[evGW@r²SCAN] cesium thallium indium bromide Cs2TlInBr4 (space group P2/m, monoclinic): computed lowest direct bandgap = 5.043 eV
[HSE06] francium lithium thallium chloride Fr2LiTl3Cl6 (space group Amm2, orthorhombic): computed lowest direct bandgap = 3.867 eV
[DSH] CsTiO6Cl (space group P312, trigonal): computed lowest direct bandgap = 4.972 eV
[HSE06] actinium gallium fluoride AcGaF6 (space group R-3m, rhombohedral), at 4 GPa: computed lowest direct bandgap = 8.793 eV